HfTeHI [R3m], atomically thin sheet, 1-layer slab / rVV10 / m_e* 1.08 m_e
Ga3Al2PAs4 [Cm] / WC / m_e* 0.08 m_e
Cs4Ca4AsPSb2 [I4mm] / r2SCAN meta-GGA / m_e* 0.52 m_e
Hf2Ni2AlAs [I-42d] / DFT (PBEsol) (remark: doubtful) / m_e* 0.47 m_e
Na5AuBrCl3 [Cm] / r2SCAN meta-GGA (remark: doubtful) / m_e* 0.59 m_e
GeO [Imm2], sheet, 4 layers / DFT-LDA / m_e* 0.73 m_e
ordered InSe0.5S0.5 [P63mc] / r2SCAN+D3(BJ)-ATM+SOC / m_e* 0.15 m_e
B4P3Sb [I-42m] / r2SCAN meta-GGA / m_e* 0.30 m_e